A Sb-for-In substitution (Sb_In) in B1 indium(III) nitride (1 in 16) was studied in PBEsol, where its density of states within about 0.4 eV of the Fermi energy equals 0.073 states/eV per atom. Within r2SCAN, an I-for-Te substitution (I_Te) in NaCl-type lanthanum monotelluride (1 in 16) is found to have a density of states within about 0.4 eV of the Fermi energy of 0.688 states/eV per atom. Experimentally, BaPtP (P213) has a = 6.533 Å (SrSi2-type derivative). BaPtP (P213) was studied in PBE, where its a-axis length equals 6.597 Å. The (100) surface of In5P4As (Imm2) (4.2 Å film) was studied in PBEsol, where its IP equals 5.28 eV. The (110) surface of tetragonal CsK3 (P4/mmm, tetragonal) (7.6 Å film) was studied in PBEsol, where its γ_surf equals 0.10 J m⁻². Within PBEsol, the (110) surface of half-Heusler HfNiSi (10.1 Å film) is found to have a γ_surf of 2.56 J m⁻². The (110) surface of tetragonal silicon(IV) sulfide (I-42d, tetragonal) (9.5 Å film) was studied in PBE (remark: doubtful: it includes the strain energy of another functional's geometry), where its γ_surf equals 0.57 J m⁻². A Mo-for-Pd substitution (Mo_Pd) in 1T-palladium ditelluride (under -1% of biaxial strain in the (0001) plane, 25% Mo) was studied in LDA, where its density of states within about 0.4 eV of the Fermi energy equals 0.596 states/eV per atom. Experimentally, undoped InGaO3 (β-Ga2O3 type, C2/m) has a band gap of 3.3 eV (approximate). Within PBEsol, a neutral Ga vacancy (V_Ga) in InGaO3 II (30-atom cell) is found to have a calculated largest energy gap near the Fermi level of 1.426 eV and a calculated energy gap between occupied and unoccupied states of 0.000 eV. A Cd-for-Ga substitution (Cd_Ga) (next to 1 As and 3 Sb) in trigonal InGa2SbAs2 (P3m1, trigonal) (12.5% Cd) was studied in PBE, where its density of states within about 0.4 eV of the Fermi energy equals 0.120 states/eV per atom. Within PBEsol, a two-dimensional structure of Sc4Sb4Se8Te3S (remark: doubtful) is found to have an IP of 4.79 eV. A neutral Zr-on-Si antisite (next to 4 Ir, 2 Ta and 3 Zr) in ZrTaIr2Si2 (Pmn21) (24-atom cell, from the pure elements) was studied in PBEsol, where its formation enthalpy equals 4.03 eV.